Computed values

Si, C–C complex (C_i–C_i), charge -1, spin 1/2, about Cs symmetry, nucleus: Si with 4 Si at 2.31 to 2.36 Å, 3.35 Å from the atom with the most spin, mean of 2 alike by HSE06 hybrid DFT -> net spin on the atom (in its Voronoi cell) 0.034 electrons, net s spin on the atom (in its PAW sphere) 0.006 electrons, net p spin on the atom (in its PAW sphere) 0.013 electrons
4H-SiC, Si-on-C antisite (SiC), 4H polytype, charge +1, spin 1/2, on the quasi-cubic site of C, about C1 symmetry, nucleus: Si with 3 C at 1.85 to 1.87 Å and 1 Si at 2.22 Å, 2.22 Å from the atom with the most spin by r2SCAN on HSE06 geometries -> net spin on the atom (in its Voronoi cell) 0.088 electrons
monoclinic HfO2, Au at an interstitial site (Au_i), charge 0, spin 1/2, about C1 symmetry, nucleus: Hf with 7 O at 2.03 to 2.29 Å, 4.39 Å from the atom with the most spin by DD-PBE0 on HSE06 geometries (remark: this charge is never the stable one) -> net spin on the atom (in its Voronoi cell) 0.012 electrons
β-Si3N4, Ta at an interstitial site (Ta_i), charge +3, spin 1, about S6 symmetry, nucleus: Si with 4 N at 1.72 to 1.75 Å, 4.55 Å from the atom with the most spin, mean of 6 alike by r2SCAN on HSE06 geometries -> net spin on the atom (in its Voronoi cell) 0.002 electrons
alpha-quartz SiO2, N–B complex (NO–BSi), charge 0, spin 1, about C1 symmetry, nucleus: Si with 3 O at 1.59 to 1.60 Å and 1 N at 1.78 Å, 1.78 Å from the atom with the most spin by PBEsol on HSE06 geometries (remark: the ground state is unsure; HSE06, which gave the structure, may spread the hole too far) -> net spin on the atom (in its Voronoi cell) 0.016 electrons